Calculated properties

HfMo2CrN4 (P-6m2), P-6m2 order with 14% unlike pairs | HSE06 | magnetic moment 0.37 μB per atom
CaSiF6 (R-3), +2% uniaxial strain along [0001], other dimensions held | PBE0 | calculated E_gap 10.44 eV
AgCuY2O4 (P-6m2) | evGW0@r²SCAN | calculated minimum vertical band gap 3.721 eV
YNiGe (P63/mmc) | AM05 (remark: doubtful: it includes the strain energy of another functional's geometry) | ΔHf -0.78 eV per atom
Nb5LaK2O15 (P4/mbm), (001) in-plane biaxial strain of -3.6%, no out-of-plane cell relaxation | r2SCAN | softest optical mode frequency at q = 0 (negative if unstable) -213.8 cm^-1 | direction-averaged optical dielectric constant 5.399 | mean long-wavelength refractive index 2.324 | birefringence Δn (ne − no) 0.076
Al2Cd2MgCa (P-3m1), with the lattice vectors of CaMgZn2Al2 | PBEsol | calculated E_gap 0.00 eV
Y2MgSe4 (I-4), with the lattice vectors of MgIn2Se4 | HSE06 | calculated minimum vertical band gap 3.434 eV | elastic constant C11 39.07 GPa | elastic constant C12 38.42 GPa | elastic constant C13 36.83 GPa | elastic constant C33 34.86 GPa | elastic constant C44 10.98 GPa
FeY6Sb2 (P-62m) | LDA | magnetic moment 0.00 μB per atom